When triclinic C₆H₁₈Cl₂CoN₁₈O₄ (P1) is calculated with r²SCAN+rVV10, the E_form is -0.06 eV per atom. We ran r²SCAN on LiY3SiS7 (P63) and found that its E_form is -1.92 eV per atom. We ran r²SCAN on Sc4BiP3 (P63/mmc) and found that its E_form is -1.48 eV per atom. We ran r²SCAN on monoclinic As₃Ba₂BrO₆ (P2₁/m) and found that its E_form is -2.05 eV per atom. When LiCaCu2Cl6 (P-1) is calculated with r²SCAN+U, the E_form is -1.55 eV per atom. We ran r²SCAN on monoclinic N₄Sr₂ThZr (P2/m) and found that its E_form is -1.50 eV per atom. We ran r²SCAN+rVV10 on monoclinic As₂BaS₄ (P2₁/c) and found that its E_form is -0.90 eV per atom. When monoclinic Cl₄CoK₂ (P2₁/m) is calculated with r²SCAN+U+rVV10, the E_form is -1.74 eV per atom. When orthorhombic BCd₃O₇P (Pna2₁) is calculated with r²SCAN, the E_form is -2.00 eV per atom. When rhombohedral Ce₄S₁₂Si₃ (R3c) is calculated with r²SCAN, the E_form is -1.67 eV per atom. When trigonal CNSSc₃ (P3̄m1) is calculated with r²SCAN, the E_form is -1.64 eV per atom. When tetragonal CrV₂W (P4/mmm) is calculated with r²SCAN, the E_form is 0.00 eV per atom.